{"compound": "Ga2GeTe", "space_group": "I-42d", "method": "r²SCAN", "density [g/cm³]": 5.32, "formation energy ΔE_cp relative to the most competing phases [meV atom⁻¹]": -19, "cohesive energy [eV atom⁻¹]": 3.20}
{"compound": "Fe5Ga3Ge2 (023) surface", "space_group": "Cmcm", "method": "r²SCAN", "specific surface energy [J/m^2]": 1.45}
{"compound": "MgBe2P2", "space_group": "P-3m1", "method": "diffusion Monte Carlo on cohesion (with LDA's fixed nodes)", "DMC cohesive energy [eV atom⁻¹]": 3.54}
{"compound": "MgHfO3", "space_group": "R-3", "method": "r²SCAN", "density [g/cm³]": 7.27, "formation energy ΔE_cp relative to the most competing phases [meV atom⁻¹]": 56, "cohesive energy [eV atom⁻¹]": 6.73}